Relaxed structures from a DFT study of HF adsorbed on Si-terminated Mo3Si(110) precovered with 8.9 F per nm²

They can include metastable forms and reference structures, such as a clean host or a free molecule. Learned potentials proposed many of the starting structures, and made any amorphous part.

A slab (F13HMo48Si24), relaxed in rev-vdW-DF2 with the first 32 atoms held:
86
Lattice="11.9807 0 0 -3.9936 11.2955 0 0 0 22.5" pbc="T T F"
Si 5.99 0 6
Si 9.984 1.412 6
Si 1.997 2.824 6
Si 5.99 4.236 6
Si -1.997 5.648 6
Si 1.997 7.06 6
Si 5.99 8.472 6
Si -1.997 9.884 6
Mo 0.499 0.706 6.865
Mo 3.494 0.706 6.865
Mo -0.499 3.53 6.865
Mo 8.486 3.53 6.865
Mo 4.493 6.354 6.865
Mo 7.488 6.354 6.865
Mo 0.499 9.178 6.865
Mo 3.494 9.178 6.865
Mo 7.987 0.706 7.729
Mo 5.99 2.118 7.729
Mo 3.994 3.53 7.729
Mo 1.997 4.942 7.729
Mo 0 6.354 7.729
Mo -1.997 7.766 7.729
Mo 7.987 9.178 7.729
Mo 5.99 10.589 7.729
Mo 1.498 2.118 8.594
Mo 10.483 2.118 8.594
Mo 6.489 4.942 8.594
Mo 9.485 4.942 8.594
Mo 2.496 7.766 8.594
Mo 5.491 7.766 8.594
Mo -1.498 10.589 8.594
Mo 1.498 10.589 8.594
Si 0.003 0.01 9.419
Si 4.012 1.438 9.421
Si 0.02 4.257 9.413
Si 8.007 7.054 9.429
Si 0.024 8.463 9.444
Si 3.992 9.89 9.42
Si 7.982 2.859 9.453
Si 3.993 5.658 9.453
Mo 9.429 0.668 10.306
Mo 6.54 0.79 10.296
Mo 2.555 3.584 10.332
Mo -1.449 6.422 10.304
Mo -2.529 9.122 10.306
Mo 6.548 9.268 10.305
Mo 5.447 3.5 10.454
Mo 1.52 6.314 10.521
Mo 1.993 0.708 11.107
Mo -0.012 2.115 11.102
Mo 9.99 3.543 11.134
Mo 6.025 6.47 11.081
Mo 4.065 7.833 11.094
Mo 2.037 9.21 11.088
Mo 0.023 10.609 11.118
Mo 7.979 4.975 11.174
Mo 7.581 2.136 12.018
Mo 3.67 4.93 12.006
Mo 8.468 7.78 12.048
Mo -0.572 7.907 11.997
Mo 4.484 10.565 12.027
Mo 7.53 10.655 12.001
Mo 4.353 1.931 12.062
Mo 0.364 4.727 12.075
Si 2.071 11.233 12.746
Si 9.976 1.388 12.834
Si 1.926 2.731 12.79
Si 9.965 5.693 12.798
Si 6.022 8.547 12.829
Si -2.022 9.921 12.835
Si 1.763 6.866 13.033
Si 6.809 4.716 13.39
F 5.139 4.645 13.7
F 3.19 6.625 13.823
F 0.978 8.008 13.936
F 7.122 3.174 14.013
F 1.006 5.577 13.962
F 4.498 2.009 14.292
F 10.29 1.707 14.394
F 1.746 2.59 14.395
F 9.945 5.388 14.393
F 5.784 8.267 14.41
F -1.772 10.32 14.392
F 1.769 11.234 14.424
H 4.974 1.193 14.585
F 7.197 5.62 14.65

A slab (F13HMo48Si24), relaxed in rev-vdW-DF2 with the first 32 atoms held:
86
Lattice="11.9807 0 0 -3.9936 11.2955 0 0 0 22.5" pbc="T T F"
Si 5.99 0 6
Si 9.984 1.412 6
Si 1.997 2.824 6
Si 5.99 4.236 6
Si -1.997 5.648 6
Si 1.997 7.06 6
Si 5.99 8.472 6
Si -1.997 9.884 6
Mo 0.499 0.706 6.865
Mo 3.494 0.706 6.865
Mo -0.499 3.53 6.865
Mo 8.486 3.53 6.865
Mo 4.493 6.354 6.865
Mo 7.488 6.354 6.865
Mo 0.499 9.178 6.865
Mo 3.494 9.178 6.865
Mo 7.987 0.706 7.729
Mo 5.99 2.118 7.729
Mo 3.994 3.53 7.729
Mo 1.997 4.942 7.729
Mo 0 6.354 7.729
Mo -1.997 7.766 7.729
Mo 7.987 9.178 7.729
Mo 5.99 10.589 7.729
Mo 1.498 2.118 8.594
Mo 10.483 2.118 8.594
Mo 6.489 4.942 8.594
Mo 9.485 4.942 8.594
Mo 2.496 7.766 8.594
Mo 5.491 7.766 8.594
Mo -1.498 10.589 8.594
Mo 1.498 10.589 8.594
Si 11.967 0.008 9.442
Si 4.019 1.426 9.419
Si 7.993 2.81 9.434
Si 0.007 4.243 9.418
Si 7.98 7.072 9.425
Si 0.006 8.477 9.417
Si 3.992 9.918 9.412
Si 4.015 5.646 9.456
Mo 2.554 3.578 10.31
Mo 1.469 6.292 10.32
Mo -1.41 6.464 10.291
Mo -2.529 9.112 10.307
Mo 6.536 9.238 10.297
Mo 6.508 0.796 10.405
Mo 5.469 3.48 10.441
Mo 9.446 0.703 10.508
Mo 1.998 0.742 11.121
Mo 0.019 2.158 11.072
Mo 10.033 3.593 11.08
Mo 8.065 5.01 11.059
Mo 4.016 7.767 11.125
Mo 1.996 9.131 11.097
Mo -0.006 10.573 11.114
Mo 6.02 6.355 11.171
Mo 7.489 2.416 11.979
Mo 0.476 4.907 12.039
Mo 3.484 4.999 12.023
Mo 7.617 10.557 12.009
Mo 4.317 1.923 12.085
Mo 8.488 7.749 12.056
Mo -0.406 7.878 12.106
Mo 4.355 10.356 12.061
Si -1.923 5.733 12.656
Si 1.891 2.852 12.812
Si 2.033 7.017 12.827
Si 6.045 8.476 12.808
Si -1.997 9.926 12.781
Si 1.914 11.077 12.754
Si 9.852 1.129 13.017
Si 6.174 5.187 13.402
F 6.741 3.615 13.703
F 9.214 2.418 13.828
F 8.839 0.028 13.941
F 11.177 0.722 13.923
F 4.559 2.119 13.956
F 4.637 4.958 14.026
F 1.696 2.59 14.398
F 2.349 7.373 14.377
F -0.286 8.085 14.442
F 5.743 8.333 14.399
F -1.649 10.126 14.422
F 1.894 11.005 14.365
F 6.93 5.87 14.64
H -0.758 8.903 14.691

A slab (F13HMo48Si24), relaxed in rev-vdW-DF2 with the first 32 atoms held:
86
Lattice="11.9807 0 0 -3.9936 11.2955 0 0 0 22.5" pbc="T T F"
Si 5.99 0 6
Si 9.984 1.412 6
Si 1.997 2.824 6
Si 5.99 4.236 6
Si -1.997 5.648 6
Si 1.997 7.06 6
Si 5.99 8.472 6
Si -1.997 9.884 6
Mo 0.499 0.706 6.865
Mo 3.494 0.706 6.865
Mo -0.499 3.53 6.865
Mo 8.486 3.53 6.865
Mo 4.493 6.354 6.865
Mo 7.488 6.354 6.865
Mo 0.499 9.178 6.865
Mo 3.494 9.178 6.865
Mo 7.987 0.706 7.729
Mo 5.99 2.118 7.729
Mo 3.994 3.53 7.729
Mo 1.997 4.942 7.729
Mo 0 6.354 7.729
Mo -1.997 7.766 7.729
Mo 7.987 9.178 7.729
Mo 5.99 10.589 7.729
Mo 1.498 2.118 8.594
Mo 10.483 2.118 8.594
Mo 6.489 4.942 8.594
Mo 9.485 4.942 8.594
Mo 2.496 7.766 8.594
Mo 5.491 7.766 8.594
Mo -1.498 10.589 8.594
Mo 1.498 10.589 8.594
Si 4.005 1.425 9.422
Si 0.021 4.227 9.432
Si 7.99 7.072 9.415
Si 0.005 8.482 9.418
Si 4.009 9.914 9.427
Si -0.008 0.032 9.458
Si 7.983 2.837 9.456
Si 4.022 5.635 9.451
Mo 6.532 0.775 10.333
Mo 2.553 3.584 10.325
Mo 1.47 6.293 10.307
Mo -1.434 6.444 10.3
Mo -2.547 9.146 10.306
Mo 6.531 9.256 10.303
Mo 9.44 0.676 10.455
Mo 5.471 3.446 10.471
Mo 1.998 0.72 11.148
Mo 10.011 3.637 11.083
Mo 8.059 5.005 11.098
Mo 6.025 6.395 11.1
Mo 4.009 7.776 11.128
Mo 1.994 9.164 11.1
Mo -0.014 10.589 11.117
Mo -0.018 2.151 11.17
Mo 7.617 2.142 12.013
Mo 0.473 4.957 12.047
Mo 3.447 5.069 12.023
Mo 8.476 7.749 12.011
Mo -0.455 7.828 11.998
Mo 7.566 10.598 12.029
Mo 4.347 1.88 12.143
Mo 4.379 10.387 12.063
Si 1.938 11.173 12.74
Si 1.933 2.866 12.805
Si 5.996 4.415 12.766
Si -1.968 5.723 12.822
Si 1.972 7.075 12.841
Si 6.045 8.415 12.801
Si -2.008 9.866 12.837
Si 10.77 1.899 13.387
F 9.097 1.829 13.689
F 6.942 3.52 13.819
F 4.869 4.894 13.913
F 11.092 0.366 14.013
F 4.563 2.138 14.02
F 4.426 10.532 14.305
F 1.839 2.644 14.402
F 9.728 5.441 14.395
F 2.166 7.519 14.393
F 5.899 8.111 14.389
F -1.666 10.149 14.398
F 2.035 10.974 14.413
F -0.847 2.818 14.642
H 3.499 10.682 14.607

A slab (F13HMo48Si24), relaxed in rev-vdW-DF2 with the first 32 atoms held:
86
Lattice="11.9807 0 0 -3.9936 11.2955 0 0 0 22.5" pbc="T T F"
Si 5.99 0 6
Si 9.984 1.412 6
Si 1.997 2.824 6
Si 5.99 4.236 6
Si -1.997 5.648 6
Si 1.997 7.06 6
Si 5.99 8.472 6
Si -1.997 9.884 6
Mo 0.499 0.706 6.865
Mo 3.494 0.706 6.865
Mo -0.499 3.53 6.865
Mo 8.486 3.53 6.865
Mo 4.493 6.354 6.865
Mo 7.488 6.354 6.865
Mo 0.499 9.178 6.865
Mo 3.494 9.178 6.865
Mo 7.987 0.706 7.729
Mo 5.99 2.118 7.729
Mo 3.994 3.53 7.729
Mo 1.997 4.942 7.729
Mo 0 6.354 7.729
Mo -1.997 7.766 7.729
Mo 7.987 9.178 7.729
Mo 5.99 10.589 7.729
Mo 1.498 2.118 8.594
Mo 10.483 2.118 8.594
Mo 6.489 4.942 8.594
Mo 9.485 4.942 8.594
Mo 2.496 7.766 8.594
Mo 5.491 7.766 8.594
Mo -1.498 10.589 8.594
Mo 1.498 10.589 8.594
Si 0.009 0.006 9.418
Si 4 1.436 9.425
Si 7.987 2.85 9.447
Si 0.007 4.255 9.417
Si 3.999 9.891 9.414
Si 3.984 5.66 9.455
Si 8.015 7.058 9.454
Si 0.031 8.461 9.452
Mo 9.436 0.668 10.302
Mo 6.538 0.78 10.29
Mo 2.526 3.604 10.341
Mo -1.451 6.413 10.332
Mo -2.521 9.109 10.319
Mo 6.561 9.257 10.301
Mo 5.462 3.508 10.415
Mo 1.479 6.267 10.468
Mo 1.997 0.694 11.099
Mo -0.003 2.119 11.114
Mo 9.989 3.534 11.133
Mo 6.008 6.446 11.102
Mo 4.057 7.821 11.095
Mo 2.036 9.228 11.107
Mo 0.021 10.61 11.13
Mo 7.952 4.958 11.181
Mo 4.414 1.991 12.014
Mo 7.584 2.117 12.012
Mo 3.628 4.946 12.015
Mo -0.513 7.909 12.004
Mo 4.474 10.575 12.009
Mo 7.535 10.659 11.992
Mo 0.354 4.697 12.134
Mo 8.427 7.758 12.11
Si 9.989 1.394 12.828
Si 1.967 2.662 12.778
Si 9.923 5.641 12.78
Si 2.01 7.229 12.767
Si 5.985 8.562 12.81
Si -2.001 9.909 12.822
Si 2.035 11.289 12.804
Si 6.727 4.569 13.337
F 5.068 4.273 13.673
F 2.969 6.308 13.802
F 0.905 7.702 13.932
F 0.578 4.946 14.008
F 7.202 3.123 14.058
F 10.301 1.676 14.394
F 2.012 2.476 14.384
F 9.784 5.372 14.375
F 5.65 8.261 14.375
F -1.873 10.276 14.396
F 1.854 11.045 14.401
F 8.332 7.641 14.468
F 6.941 5.533 14.652
H 7.835 6.858 14.742

A slab (F12Mo48Si24), relaxed in rev-vdW-DF2 with the first 32 atoms held:
84
Lattice="11.9807 0 0 -3.9936 11.2955 0 0 0 22.5" pbc="T T F"
Si 5.99 0 6
Si 9.984 1.412 6
Si 1.997 2.824 6
Si 5.99 4.236 6
Si -1.997 5.648 6
Si 1.997 7.06 6
Si 5.99 8.472 6
Si -1.997 9.884 6
Mo 0.499 0.706 6.865
Mo 3.494 0.706 6.865
Mo -0.499 3.53 6.865
Mo 8.486 3.53 6.865
Mo 4.493 6.354 6.865
Mo 7.488 6.354 6.865
Mo 0.499 9.178 6.865
Mo 3.494 9.178 6.865
Mo 7.987 0.706 7.729
Mo 5.99 2.118 7.729
Mo 3.994 3.53 7.729
Mo 1.997 4.942 7.729
Mo 0 6.354 7.729
Mo -1.997 7.766 7.729
Mo 7.987 9.178 7.729
Mo 5.99 10.589 7.729
Mo 1.498 2.118 8.594
Mo 10.483 2.118 8.594
Mo 6.489 4.942 8.594
Mo 9.485 4.942 8.594
Mo 2.496 7.766 8.594
Mo 5.491 7.766 8.594
Mo -1.498 10.589 8.594
Mo 1.498 10.589 8.594
Si 0.002 0.023 9.448
Si 4.002 1.428 9.419
Si 0.019 4.227 9.436
Si 7.99 7.066 9.418
Si 0.005 8.479 9.419
Si 4 9.906 9.429
Si 7.974 2.838 9.458
Si 4.025 5.636 9.458
Mo 6.518 0.78 10.342
Mo 2.552 3.583 10.33
Mo 1.472 6.293 10.311
Mo -1.435 6.439 10.302
Mo -2.545 9.14 10.307
Mo 6.537 9.249 10.293
Mo 9.456 0.683 10.405
Mo 5.468 3.445 10.474
Mo 2.003 0.717 11.142
Mo 10.003 3.617 11.097
Mo 8.054 4.999 11.104
Mo 6.026 6.404 11.113
Mo 4.013 7.785 11.137
Mo 1.999 9.165 11.101
Mo -0.005 10.588 11.116
Mo -0.029 2.135 11.168
Mo 7.624 2.114 12.019
Mo 0.467 4.951 12.041
Mo 3.451 5.065 12.027
Mo 8.469 7.744 12.013
Mo -0.453 7.826 11.998
Mo 4.42 10.485 12.019
Mo 7.589 10.589 12.012
Mo 4.332 1.875 12.143
Si 1.91 2.853 12.806
Si 6.015 4.389 12.766
Si -1.97 5.719 12.823
Si 1.975 7.072 12.845
Si 6.026 8.467 12.808
Si -1.989 9.864 12.835
Si 1.955 11.131 12.783
Si 10.716 1.749 13.349
F 9.053 1.315 13.621
F 6.964 3.471 13.811
F 4.9 4.873 13.917
F 11.242 0.308 14.048
F 4.548 2.119 14.016
F 1.744 2.643 14.401
F 9.726 5.46 14.398
F 2.144 7.477 14.405
F 5.85 8.227 14.405
F -1.677 10.153 14.397
F 2.006 10.955 14.389
F 10.844 2.748 14.586
